A neutral Zn interstitial in ZnSnO3 [R32] (40-atom cell, from the pure elements) was studied in PET-OMat-S (machine-learned potential), where its ΔE_f equals 2.52 eV.
Within LDA, Ga2SeS [R3m] is found to have an orientationally averaged effective hole mass (harmonic average) of 0.273 m₀.
Within PBEsol, Li2CaBr4 [C2/m] is found to have a volume per atom of 27.8 A^3/atom.
Au₂Cu₂Sn₃Bi [P3m1] was studied in PET-MAD-S 1.6 (machine-learned potential), where its lowest optical phonon frequency at Γ (imaginary shown as negative) equals 41.09 cm^-1.
Ni₆Zn₈Ga [R-3] was studied in PBEsol, where its elastic stiffness coefficient c33 equals 264.4 GPa, its elastic stiffness coefficient c44 equals 32.72 GPa, its Poisson's ratio from the Hill-averaged bulk and shear moduli equals 0.353, its isotropic aggregate V_P equals 4.874 km s⁻¹, its aggregate shear-wave velocity V_S equals 2.322 km s⁻¹ and its Debye temperature Θ_D from the average sound velocity equals 328.2 K.
Within r²SCAN, the (010) surface of Ta5Rh [Cmmm] (20.3 Å film) is found to have a work function Φ of 4.76 eV.
Within r2SCAN+rVV10, In substituting for Sn in Sr2SnO4 [Cmce] (1 in 4) is found to have an energy of substitution of 2.69 eV.
A (11-20)-oriented surface of BeZn₄S₅ [R3m] (film thickness 7.4 Å) was studied in HSE06, where its computed E_g^dir equals 3.857 eV.
Within mBEEF, a 2D slab of AgBrCl [Cm] (N = 3 layers) is found to have a N(E) within ~0.2 eV of E_F of 0.827 states/eV per atom.
Within r2SCAN+SOC, BaMgF4 [Cmc21] (remark: doubtful: it includes the strain energy of another functional's geometry) is found to have a formation enthalpy of -4.02 eV per atom.
The Fe_Rh defect in LaRh₂Zn₃ [P6/mmm] (1/12 substitution) was studied in PBEsol, where its N(E) within ~0.4 eV of E_F equals 0.608 states/eV per atom, its spin polarization near E_F equals -12.72 %, its total spin magnetic moment of the cell equals 2.345 μB and its max. atomic spin moment m_s equals 2.498 μB.
Within r²SCAN, ScMn₂Al₅ [I4/mmm] is found to have a cell length a of 3.984 Å, a c lattice constant of 15.61 Å, a density of 3.884 g/cm^3, a ⟨d_NN⟩ of 2.642 Å and a shortest nearest-neighbor distance of 2.583 Å.
SrPd5Bi2 [Immm] was studied in r²SCAN, where its N(E) within ~0.2 eV of E_F equals 0.459 states/eV per atom.
YPt2Cu2 [I4/mmm] was studied in HSE12s, where its N(E) within ~0.2 eV of E_F equals 0.234 states/eV per atom.
Fe₄Pt₂Pd₅Ni₅ [Cm] was studied in HSE06, where its N(E) within ~0.4 eV of E_F equals 0.280 states/eV per atom, its spin polarization near E_F equals -29.56 % and its max. atomic spin moment m_s equals 3.642 μB.
Within r²SCAN, a (110)-oriented surface of IrRhZnSn [F-43m] (film thickness 8.8 Å) is found to have a N(E) within ~0.2 eV of E_F of 0.541 states/eV per atom.